[HSE06] ZnCr₂Te₄ (zinc chromium telluride) in Fd3̄m, neutral Zn-on-Cr antisite, cell size N_atoms = 28: density of states within about 0.4 eV of the Fermi energy = 0.187 states/eV per atom, spin polarisation near the Fermi level = 32.28 %, cell spin magnetic moment = 20.22 Bohr magnetons, largest local spin magnetic moment μ_spin = 3.394 Bohr magnetons
[PBEsol] ordered CaGa₀.₅Al₀.₅ in Cmcm, neutral H in an interstitial position, cell size N_atoms = 32: density of states within about 0.4 eV of the Fermi energy = 0.587 states/eV per atom